Calculated properties

* non-crystalline In-Zn oxide of metal composition In:Zn = 1:1, Zn atom (neighbours O at 1.86, 1.93 and 2.12 Å; nearest metal In at 2.89 Å; 1.92 Å from the defect) at an O vacancy (charge +1; the missing O was bonded to 2 In and 2 Zn; nearest metals Zn at 1.9 Å, In at 2.0 Å, In at 2.1 Å, Zn at 2.3 Å and Zn at 3.1 Å): HSE06 on r2SCAN geometries (remark: not checked against measurements; a learned potential made the glass; it may ionize in a larger cell; the isotropic part lacks core polarization; this form is never the stable one in HSE06) isotropic ⁶⁷Zn hyperfine coupling 117 MHz, principal ⁶⁷Zn hyperfine value (smallest in size) 108 MHz, principal ⁶⁷Zn hyperfine value (middle in size) 112 MHz, principal ⁶⁷Zn hyperfine value (largest in size) 131 MHz
* Rh(cyclo[C(CHCH3)CHCHCHCH]) adsorbed on Rh(111): RPBE//rev-vdW-DF2 (remark: the same calculation in rev-vdW-DF2 missed its lab check) formation energy (against Rh(s), CH4(g) and H2(g)) 8.73 eV
* the aqueous cleavage of the Ga-O bond of GaF2(H2O)-OGa(OH)2(H2O) (a cluster model of Ga2O3) by H2O2 (keeping its O-O bond), 3 further explicit waters, etchant at 1 mol/L, a path on which the metal first binds the new group: ωB97M-V/SMD//B3LYP-D4 (remark: this method missed its lab check; the metal has fewer neighbors than in many solids, so may react far more easily than its film; the metal may hold too few waters; ωB97M-V's barriers on metals are below measured ones; forms with a further bridge, which can be much lower, were left out) gas-phase electronic part of the Gibbs energy barrier at 25 °C 73.3 kJ/mol, continuum solvation part of the Gibbs energy barrier at 25 °C -32.2 kJ/mol, zero-point part of the Gibbs energy barrier at 25 °C 1.3 kJ/mol, thermal enthalpy part of the Gibbs energy barrier at 25 °C -5.0 kJ/mol, entropic (-TΔS) part of the Gibbs energy barrier at 25 °C 11.3 kJ/mol
* amorphous SiO2 with 4.1 OH per nm², reaction O-H* + Ru(EtCp)2 → O-Ru(EtCp)* + EtCpH (Ru(EtCp)2 = bis(ethylcyclopentadienyl)ruthenium) at a full inhibitor layer of pivalic acid (bound by tBuCOOH + OH* → C5H9O2* + H2O; 2.8 per nm²), less one molecule per cell,, 1.45 nm² cell: HSE06-D3(BJ)//r2SCAN+rVV10 (remark: not checked against measurements; an unconfirmed saddle; one patch of a glass that a learned potential made; the slab has a lower form) transition-state energy (relative to the separated reactants) 1.27 eV, activation barrier (from the adsorbed state) 2.29 eV
* bare W(110), reaction Mo(PhEt)2 → C16H19Mo* + H* (by C-H scission; Mo(PhEt)2 = bis(ethylbenzene)molybdenum) at a full inhibitor layer of 3-hexyne (bound by hexyne → C6H9* + ½ H2; 3.4 per nm²), 1.48 nm² cell, gas at 10 Pa: transition-state theory on rev-vdW-DF2//r2SCAN+rVV10 (remark: not checked against measurements; a structure isn't fully relaxed; assumes that the H is carried off; with estimated vibrations) log10 of the net rate per site in s⁻¹, ignoring competing reactions (150 °C) -15.2, log10 of the net rate per site in s⁻¹, ignoring competing reactions (250 °C) -12.9, log10 of the net rate per site in s⁻¹, ignoring competing reactions (350 °C) -11.3
* a-InGaZnO$_{4}$ at a low density of 5.24 g/cm³, O atom (bonded to 1 In and 3 Zn; 3.01 Å from the defect) at an O vacancy holding one H (charge -1; as H on metal; the missing O was bonded to 1 In, 1 Ga and 1 Zn; nearest metals Zn at 1.5 Å, Ga at 1.9 Å, In at 2.2 Å, Zn at 2.7 Å and In at 3.1 Å): DFT (r2SCAN) (remark: not checked against measurements; a learned potential made the glass; metals trap two of the electrons, and in HSE06 such forms are almost never as stable as charge +1; without the cell's charged background, about 0.2 eV higher per unit of positive charge; with the core hole its sign may differ) initial-state O 1s binding-energy shift (relative to its element's mean in the defect-free film) 0.24 eV, initial-state O 1s binding-energy shift (relative to the same atom without the defect) -0.14 eV
* non-crystalline In-Zn oxide of metal composition In:Zn = 1:3, O atom (bonded to 1 In and 2 Zn; 3.53 Å from the defect) at interstitial H (charge -1; as H on metal; nearest metals In at 2.0 Å, In at 2.1 Å, Zn at 2.4 Å, Zn at 2.6 Å and Zn at 2.7 Å): HSE06 on r2SCAN geometries (remark: such values missed their lab check; a learned potential made the glass; usually not the lowest form at this charge) quadrupole coupling C_Q of ¹⁷O 3.97 MHz
* elementary step HCl(ads) + O(ads) → OH(ads) + Cl(ads) on Co(0001): harmonic transition-state theory on RPBE//rev-vdW-DF2 (remark: the path may rise further; only an estimate, as no saddle converged) log10 of the forward rate constant in s⁻¹ (200 °C, per site at unit coverages) 9.3, log10 of the forward rate constant in s⁻¹ (300 °C, per site at unit coverages) 9.7, log10 of the forward rate constant in s⁻¹ (400 °C, per site at unit coverages) 10.0, log10 of the backward rate constant in s⁻¹ (300 °C, per site at unit coverages) 0.5
* Ca interstitial in a-SiO$_{2}$, charge state 0, ground-state site in each structural model, averaged over models: DFT (r2SCAN) (remark: this method missed its lab check; a learned potential made the glass) distance from Ca to its nearest atom 2.05 Å
* a-Si$_{3}$N$_{4}$ slab terminated by NH$_{2}$ (4.3 nm⁻²) and NH (4.3 nm⁻²), reaction N-H* + Hf(OiPr)4 → N-Hf(OiPr)3* + iPrOH (Hf(OiPr)4 = tetraisopropoxohafnium), simulation cell cross-section 2.33 nm²: r2SCAN+rVV10 (remark: this method missed its lab check on barriers; its edge-sharing tetrahedra may be unusually reactive; one patch of a glass that a learned potential made; the slab has a lower form) activation barrier (from the adsorbed state) 0.91 eV, transition-state energy (relative to the separated reactants) -1.19 eV
* the gas-phase dissociative ionization e⁻ + ReO2(NH2) → ReO(NH2) + O⁺ + 2 e⁻: B2GP-PLYP-D3(BJ)//ωB97X-D3(BJ) (remark: not checked against measurements) thermochemical threshold energy at 0 K 21.10 eV
* gas-phase reaction TiCp2(OiPr)2 → TiCp2H(OiPr) + Me2CO: ωB97M-V//PBE0-D3(BJ) (remark: not checked against measurements) activation enthalpy at 298 K (one step) 206.6 kJ/mol, Gibbs energy of activation at 298 K and 1 bar (one step) 211 kJ/mol, Gibbs energy of activation at 500 K and 1 bar (one step) 212 kJ/mol, Gibbs energy of activation at 700 K and 1 bar (one step) 214 kJ/mol
* gas-phase reaction RuF3 + SiH4 → RuHF2 + SiH3F: CCSD(T)//PBE0-D3(BJ) (remark: not checked against measurements) reaction enthalpy at 298 K -177.2 kJ/mol
* gas-phase dissociation NEtMe → C2H5 + NMe, parent molecule: ethylmethylaminyl radical: r2SCAN-D4//ωB97X-D3(BJ) (remark: not checked against measurements) bond dissociation energy at 0 K 2.87 eV
* In-Ga-Zn oxide (amorphous, 1:1:2 metal atomic ratio), O atom (bonded to 2 In, 1 Ga and 1 Zn; 3.03 Å from the defect) at an O vacancy holding two H (charge 0; as two H on metals; the missing O was bonded to 1 In, 1 Ga and 2 Zn; nearest metals In at 1.9 Å, Zn at 2.4 Å, Zn at 2.4 Å, Ga at 2.7 Å and Zn at 3.4 Å): LAK on r2SCAN geometries (remark: such values missed their lab check; a learned potential made the glass; includes a lasting rearrangement of the glass) quadrupole coupling C_Q of ¹⁷O -3.59 MHz
* O vacancy near the amorphous HfO$_{2}$/amorphous InGa$_{3}$Zn$_{2}$O$_{8}$ interface, 1.0 Å into the amorphous HfO2 from interface 1, total charge +1, reaction: H in the O vacancy → the vacancy + H on a nearby anion: HISS (remark: one path at one site in one model; the products have a lower arrangement; not checked against measurements) reverse barrier 0.75 eV, reaction energy (final less initial state) 1.94 eV
* Mo(110) (clean surface), reaction MoCl5 → MoCl4* + Cl* at a full inhibitor layer of trimethylamine (bound by NMe3 → C3H8N* + ½ H2; 3.3 per nm²), less one molecule per cell,, surface cell area 1.54 nm², p = 10 Pa: transition-state theory on optB88-vdW//r2SCAN+rVV10 (remark: not checked against measurements; from a constrained structure, not a true saddle; other bonds change too; with estimated vibrations) log10 of the net rate per site in s⁻¹, ignoring competing reactions (250 °C) 4.1, log10 of the net rate per site in s⁻¹, ignoring competing reactions (400 °C) 4.1, log10 of the net rate per site in s⁻¹, ignoring competing reactions (550 °C) 4.0
* gaseous CH2FCl, name: chlorofluoromethane: CCSD(T)//ωB97X-D3(BJ) (remark: not checked against measurements) adiabatic electron affinity (the anion is in loosely held pieces) 0.31 eV
* Cl at an interstitial site in amorphous In-Ga oxide (In:Ga = 1:5 at. ratio), position occupied in the -1 charge state by chloride, with Ga–Cl bond distances of 2.27 and 2.60 Å, ε$_{F}$ at the CBM, Cl chemical potential taken from ½Cl$_{2}$: DD-PBE0 (remark: a learned potential made the glass; not checked against measurements; one site in one model) formation energy (charge -1) -0.70 eV
* Si0.5Ge0.5(100), with OH on each dimer's Si and H on its Ge, on alternate sides of the row, reaction OH* + aniline → NHPh* + H2O, surface cell area 1.22 nm², p = 10 Pa: transition-state theory on HSE06-D3(BJ)//r2SCAN+rVV10 (remark: r2SCAN+rVV10 missed its lab check on sticking probabilities; one random arrangement of the alloy; with estimated vibrations) Arrhenius activation energy of the reaction from the adsorbed state (250 °C) 1.54 eV, log10 of the rate constant of the reaction from the adsorbed state in s⁻¹ (250 °C) -2.8, log10 of the reverse rate constant in s⁻¹ (250 °C) -0.4, log10 of the reaction probability per collision (250 °C) -13.5
* In single atom on pristine 1H-phase MoS$_{2}$ monolayer, free-standing: rev-vdW-DF2 on r2SCAN+rVV10 geometries (remark: not checked against measurements) barrier to pass through the sheet from where it lands 6.95 eV
* surface reaction CCHCHCHC_ads → CHCHCHC_ads + C$_{ads}$ over Ru(0001): harmonic transition-state theory on RPBE//rev-vdW-DF2 log10 of the forward rate constant in s⁻¹ (200 °C) -4.1, log10 of the forward rate constant in s⁻¹ (300 °C) -1.1, log10 of the forward rate constant in s⁻¹ (400 °C) 1.1, log10 of the backward rate constant in s⁻¹ (300 °C, per site at unit coverages) 1.7
* gaseous MoCl3(PMe3), name: trichloro(trimethylphosphine)molybdenum: ωB97X-D3(BJ) (remark: a ground state's spin is unsure) Hirshfeld charge on the Mo atom 0.46 e, Hirshfeld charge on each Cl atom -0.28 e, Hirshfeld charge on the trimethylphosphine ligand 0.40 e, Hirshfeld spin population on the Mo atom 2.41, lowest Hirshfeld spin population on one Cl atom 0.13, highest Hirshfeld spin population on one Cl atom 0.17
* shorted parallel-plate capacitor made of (0001)-oriented WZ AlN and (111)-oriented, titanium-terminated TiN electrodes, single-domain film of 16 cation layers, sharp interfaces, rocksalt TiN electrodes strained to the film lattice: HSE06 band edges on the r2SCAN+rVV10 line-up (remark: this method missed its lab check; sensitive to spin) electron barrier (interface that the polarization points away from) 2.21 eV, electron barrier (interface that the polarization points toward) 2.59 eV, hole barrier (interface that the polarization points away from) 3.47 eV, hole barrier (interface that the polarization points toward) 3.09 eV
* Ga vacancy near the interface of Al2O3 on GaN(0001), GaN (0001) Ga-face against Al$_{2}$O$_{3}$, interface 1, 3.4 Å into GaN, site bonded to 4 N: hybrid DFT (HSE06) (remark: one site in one model; the defect moves or rebonds away from this site; includes a wider rearrangement of the stack; not converged with the cell's size; this method missed its lab check) transition level above valence band of amorphous Al2O3 (+3/+2) 1.76 eV, transition level below conduction band of amorphous Al2O3 (+3/+2) 3.68 eV, transition level above valence band of GaN (+2/-3) 1.88 eV, transition level below conduction band of GaN (+2/-3) 1.33 eV, transition level above valence band of amorphous Al2O3 (+2/-3) 2.28 eV, transition level below conduction band of amorphous Al2O3 (+2/-3) 3.16 eV
* non-crystalline Ga-Zn oxide of metal composition Ga:Zn = 1:2, Zn atom (with a share of the trapped electrons; neighbours O at 1.95, 1.98 and 1.98 Å; nearest metal Zn at 2.59 Å; 2.32 Å from the defect) at interstitial H (charge -1; as a hydroxyl; nearest metals Zn at 2.3 Å, Zn at 2.4 Å, Ga at 2.6 Å, Ga at 2.6 Å and Ga at 2.9 Å): HSE06 ΔSCF on r2SCAN geometries (remark: not checked against measurements; a learned potential made the glass; metals trap two of the electrons, and in HSE06 such forms are almost never as stable as charge +1; without the cell's charged background, about 0.2 eV higher per unit of positive charge) core-level Zn 2p binding-energy shift (relative to its element's mean in the defect-free film) 0.27 eV
* amorphous HfO2 with 6.7 OH per nm², surface O atom (bonded to H and Hf, and to Zr of the adsorbate; donating an H bond to O; level with the adsorbate-free surface's top heavy atom) beside intact adsorbed ZrCp(NMe2)3, coverage 0.84 per nm²: HSE06 ΔSCF on r2SCAN+rVV10 geometries (remark: its lab check passed, but had no case like this; one small patch, and a learned potential made the glass; a bond of the surface opens) core-level O 1s binding energy (from the vacuum level of the adsorbate-free surface, calibrated to one measured line) 535.35 eV, core-level O 1s binding-energy shift (relative to the substrate's own line) 1.00 eV
* bare Si(100), with buckled dimers (p(2×2)), Zr atom (in Cl2Zr; bonded to 2 Cl, and to 3 Si of the surface) of reacted ZrCl4 (split into Cl2Zr (on Si) and 2 × Cl (on Si)), coverage 0.85 per nm²: r2SCAN ΔSCF on r2SCAN+rVV10 geometries (remark: not checked against measurements; other products may be lower; less sure, as electrons probably drifted into a level that the hole pulls down; less sure for a transition metal in a compound) core-level Zr 3d5/2 binding-energy shift (relative to Zr bonded to 4 Cl in gaseous ZrCl4) -3.65 eV, final-state (screening) part of the Zr 3d5/2 shift (relative to Zr bonded to 4 Cl in gaseous ZrCl4) -2.70 eV
* gas-phase dissociation In(NMe2)3 → In(NMe2)2 + NMe2: B2GP-PLYP-D3(BJ)//ωB97X-D3(BJ) (remark: not checked against measurements) bond dissociation energy at 0 K 2.34 eV
* interstitial O at the Σ3 (111)[1$\bar{1}$0] symmetric tilt grain boundary in IrAl with the CsCl structure, solute concentration at the boundary of 1 atom/0.62 nm²: DFT (r2SCAN) (remark: not checked against measurements; the fracture surfaces are metastable) Rice-Wang change in the work of separation per solute atom (negative if embrittling) (solute at its most stable site on either fracture surface) -1.16 eV, change in the work of separation per area (solute at its most stable site on either fracture surface) -0.30 J/m², free-surface segregation energy from an interstitial site in bulk IrAl (negative if bound) (solute at its most stable site on either fracture surface) -3.70 eV
* a 6-atom Sn cluster on Ta(110), lowest heaped or upright form: r2SCAN+rVV10 shortest Sn-Sn distance within the cluster 2.95 Å, shortest distance to a surface Ta atom 2.74 Å, net Bader charge on the cluster -1.44 e, net Hirshfeld spin moment on the cluster 0.0 μB, adhesion energy against the free cluster frozen in this shape (positive if bound) 14.17 eV
* gas-phase negative ion formation via e⁻ + BBrI$_{2}$ → BBrI + I⁻: PBE0-D3(BJ)//ωB97X-D3(BJ) (remark: not checked against measurements) thermochemical threshold energy at 0 K 0.39 eV